Computed values

interstitial O near the interface of amorphous HfO2 on amorphous In2O3 (2.4 Å into the amorphous HfO2 from interface 1, bonded to 1 Hf + 2 O at charge +2, bonded to 2 Hf + 2 In at charge -2) was studied in TASK (remark: one site in one model; shallow levels aren't counted; the defect moves or rebonds away from this site), where its energetically favored charge state with the Fermi level at the top of the valence band of amorphous In2O3 equals 1 e and its q at E_F = E_CBM of amorphous In2O3 equals -2 e.